Computed values

At the r2SCAN level, TaPt₂Cu in Pmmn shows a net magnetic moment μ of 0.00 Bohr magnetons per atom.